DFT results

We ran ωB97M-V//ωB97X-D3(BJ) on gaseous ReBr (name: rhenium monobromide) (remark: not checked against measurements; a ground state's spin is unsure) and found that its vertical ionization energy is 7.89 eV, its adiabatic ionization energy is 7.62 eV, its vertical electron affinity is 2.00 eV and its adiabatic electron affinity is 2.05 eV.

We ran B2GP-PLYP-D3(BJ)//ωB97X-D3(BJ) on gaseous Ir(CO)2(NO) (name: dicarbonyl(nitrosyl)iridium) (remark: not checked against measurements; spin-contaminated) and found that its vertical ionization energy is 9.38 eV, its vertical electron affinity is 1.77 eV, its adiabatic electron affinity is 1.96 eV and its anion vertical detachment energy is 2.18 eV.

When gaseous Cu(allyl) (name: (allyl)copper) is calculated with PBE0-D3(BJ)//ωB97X-D3(BJ) (remark: not checked against measurements), the vertical ionization energy is 7.70 eV, the adiabatic ionization energy is 7.26 eV, the vertical electron affinity is 0.61 eV, the adiabatic electron affinity (the anion is rearranged) is 0.68 eV and the anion vertical detachment energy (the anion is rearranged) is 0.71 eV.

We ran B2GP-PLYP-D3(BJ)//ωB97X-D3(BJ) on gaseous MoCp2Me2 (name: bis(cyclopentadienyl)dimethylmolybdenum) (remark: not checked against measurements) and found that its vertical ionization energy is 6.07 eV, its adiabatic ionization energy is 5.86 eV, its adiabatic electron affinity is -0.08 eV and its anion vertical detachment energy is 0.97 eV.

We ran ωB97M-V//ωB97X-D3(BJ) on gaseous GeF2I2 (name: difluorodiiodogermane) and found that its vertical ionization energy is 10.26 eV.

We ran r²SCAN-D4//ωB97X-D3(BJ) on gaseous ZnEt(OMe) (name: ethyl(methoxo)zinc) (remark: not checked against measurements) and found that its vertical ionization energy is 8.96 eV and its adiabatic ionization energy is 8.80 eV.

When gaseous InBr3(C2H4) (name: tribromo(ethylene)indium) is calculated with r²SCAN-D4//ωB97X-D3(BJ) (remark: not checked against measurements), the vertical ionization energy is 9.64 eV, the adiabatic ionization energy is 9.37 eV, the vertical electron affinity is 0.77 eV, the adiabatic electron affinity is 2.21 eV and the anion vertical detachment energy is 3.28 eV.

We ran r²SCAN-D4//ωB97X-D3(BJ) on gaseous SO2H2 (name: dihydridodioxosulfur) (remark: this method's mean absolute error is over its lab check's limit) and found that its vertical ionization energy is 11.77 eV.